NaSrCoH$_6$ (#216) was studied in r2SCAN, where its E$_{form}$ equals -0.48 eV/atom.
LaBiAl2O6 (Imm2) was studied in r2SCAN, where its E$_{form}$ equals -2.99 eV/atom.
Within SevenNet-0 (machine-learned potential), InGa3O6 (Cm) is found to have an E$_{form}$ of -1.74 eV/atom.
Nb$_3$As$_2$ (#83) was studied in BEEF-vdW, where its E$_{form}$ equals -0.55 eV/atom.
Within OFR2, TaIr$_7$ (#225) is found to have an E$_{form}$ of -0.30 eV/atom.
Within MACE-MPA-0 (machine-learned potential), Sn$_4$Zn$_4$Te$_3$Se$_5$ (#35) (Cmm2 chemical order, 58% hetero-pairs) (remark: doubtful: it includes the strain energy of another functional's geometry) is found to have an E$_{form}$ of -0.39 eV/atom.
BaAgCu$_2$ (#166) was studied in HSE06, where its E$_{form}$ equals -0.07 eV/atom.
Fe4Ni5 (I4/mmm) was studied in LDA (remark: doubtful: it includes the strain energy of another functional's geometry), where its E$_{form}$ equals 0.03 eV/atom.
Within r2SCAN+rVV10, VSnSe$_4$ (#12) (remark: doubtful: it includes the strain energy of another functional's geometry) is found to have an E$_{form}$ of -0.55 eV/atom.
Within PBEsol, ScCu$_2$Zn (#123) is found to have an E$_{form}$ of -0.18 eV/atom.
Within BEEF-vdW, Co$_7$Ni (#187) (remark: doubtful: it includes the strain energy of another functional's geometry) is found to have an E$_{form}$ of 0.00 eV/atom.
Within r2SCAN, KCuSe (#129) is found to have an E$_{form}$ of -0.73 eV/atom.
Au$_5$Al (#123) was studied in RPA@r2SCAN (remark: doubtful: it includes the strain energy of another functional's geometry), where its E$_{form}$ equals -0.14 eV/atom.
Ga$_8$Se$_5$S$_3$ (#156) was studied in MACE-MPA-0+D3(BJ) (machine-learned potential), where its E$_{form}$ equals -0.64 eV/atom.
ruthenium monosilicide (RuSi) (#225) was studied in RPA@r2SCAN, where its E$_{form}$ equals 0.14 eV/atom. Experiment gives RuSi (phase not stated) a formation enthalpy of -67 kJ/mol (298 K).
Within LDA, Hf$_2$Ir$_2$Co$_2$InGa (#115) (remark: doubtful: it includes the strain energy of another functional's geometry) is found to have an E$_{form}$ of -0.49 eV/atom.
Ga$_3$Al$_3$N$_5$As (#25) was studied in LDA (remark: doubtful: it includes the strain energy of another functional's geometry), where its E$_{form}$ equals -1.08 eV/atom.
Within mBEEF, ZrWNbC$_3$ (#156) is found to have an E$_{form}$ of -0.44 eV/atom.
Within WC, YLi$_2$Ga$_2$ (#139) (remark: doubtful: it includes the strain energy of another functional's geometry) is found to have an E$_{form}$ of -0.30 eV/atom.
Within r2SCAN+rVV10, Rh$_3$CuAl$_2$ (#156) (remark: doubtful: it includes the strain energy of another functional's geometry) is found to have an E$_{form}$ of -0.42 eV/atom.
GaSb$_3$S$_3$Te$_3$ (#6) was studied in MACE-MPA-0 (machine-learned potential) (remark: doubtful: it includes the strain energy of another functional's geometry), where its E$_{form}$ equals -0.19 eV/atom.
Within LDA, MgTi$_2$Ga (#119) is found to have an E$_{form}$ of -0.09 eV/atom.
ZrTa$_2$Fe$_3$ (#123) (ferromagnetic) was studied in SCAN (remark: doubtful: it includes the strain energy of another functional's geometry), where its E$_{form}$ equals -0.17 eV/atom.
BaYPd$_4$ (#216) was studied in r2SCAN-L, where its E$_{form}$ equals -0.59 eV/atom.
ScAg$_2$InS$_4$ (#10) was studied in LDA (remark: doubtful: it includes the strain energy of another functional's geometry), where its E$_{form}$ equals -0.82 eV/atom.
Within r2SCAN, Cr$_2$InTaO$_6$ (#146) is found to have an E$_{form}$ of -2.19 eV/atom.
Within SevenNet-l3i5 (machine-learned potential), V$_6$MnCo (#200) is found to have an E$_{form}$ of -0.21 eV/atom.
Within LDA, Nb$_3$Ga$_2$ (#127) is found to have an E$_{form}$ of -0.42 eV/atom.
TiV$_2$Fe (#71) was studied in HSE06, where its E$_{form}$ equals 0.03 eV/atom.
Within PBEsol, HfFeRhIn (F-43m) is found to have an E$_{form}$ of -0.47 eV/atom.
YAuSn$_2$S$_4$ (#10) was studied in r2SCAN, where its E$_{form}$ equals -0.80 eV/atom.
Within LDA, La3Ru2Zn4 (C2/m) (remark: doubtful: it includes the strain energy of another functional's geometry) is found to have an E$_{form}$ of -0.23 eV/atom.